Computed values

Compound & Symmetry & Case & Theory & Remark & Result & observed \\
\hline
NiPdP4 & P21/c & - & DFT-HSE06 & - & computed minimum vertical gap between the valence and conduction bands 0.47 eV & - \\
CsIO4 (cesium metaperiodate) & I41/a & - & DFT-HSE06 & - & computed minimum vertical gap between the valence and conduction bands 4.73 eV & - \\
PaIrSn & F-43m & - & DFT-HSE06 & - & computed minimum vertical gap between the valence and conduction bands 1.08 eV & - \\
LaAgTi2O6 & R32 & - & DFT-HSE06 & - & computed minimum vertical gap between the valence and conduction bands 3.06 eV; calculated density 6.30 g/cm³; energy above the convex hull of competing phases 66 meV per atom & - \\
NaNi2TeO6 & C2221 & - & r²SCAN+U & - & computed minimum vertical gap between the valence and conduction bands 0.80 eV & - \\
RhTe6Br3 & R-3c & NSP calculation & DFT-PBE & - & computed minimum vertical gap between the valence and conduction bands 1.46 eV & - \\
PbHfF6 & Fm-3m & - & DFT-HSE06 & - & computed minimum vertical gap between the valence and conduction bands 7.08 eV & - \\
Na3YBr6 (sodium yttrium bromide) & P21/c & - & DFT-HSE06 & - & computed minimum vertical gap between the valence and conduction bands 5.54 eV & - \\
CaB2O4 (calcium metaborate) & P21 & NSP calculation & r²SCAN+U & - & computed minimum vertical gap between the valence and conduction bands 7.18 eV & - \\
BiTeI (bismuth telluride iodide) & R3m & - & DFT-HSE06 & - & computed minimum vertical gap between the valence and conduction bands 1.76 eV & BiTeI (P-3m1): band gap 0.38 eV \\
NaAuO2 (sodium aurate) & C2/m & - & DFT-HSE06 & - & computed minimum vertical gap between the valence and conduction bands 3.49 eV; calculated density 7.70 g/cm³; energy above the convex hull of competing phases -107 meV per atom & - \\
MgB4O6(OH)2 & P2 & - & HSE06+D3 & - & computed minimum vertical gap between the valence and conduction bands 8.12 eV; calculated density 2.88 g/cm³; energy above the convex hull of competing phases 75 meV per atom & - \\
Sr2LuTaO6 & I4/m & - & DFT-HSE06 & - & computed minimum vertical gap between the valence and conduction bands 5.49 eV & - \\
NaNdTe2 & R-3m & - & DFT-PBE & 4f levels left out & computed minimum vertical gap between the valence and conduction bands 2.00 eV & - \\
La3FeO5 & Cm & - & r²SCAN+U & - & computed minimum vertical gap between the valence and conduction bands 0.89 eV & - \\
CrGeO4 & I41/a & - & DFT-HSE06 & - & computed minimum vertical gap between the valence and conduction bands 1.68 eV; calculated density 5.63 g/cm³ & - \\